Computed values

LDA run on CrMoC2 [R-3m], +2% biaxial strain in the (0001) plane, other dimensions held finished: net magnetic moment = 0.4 μB per atom
r2SCAN run on tetragonal V2ReO6 [P42/mnm] finished: net magnetic moment = 0.6 μB per atom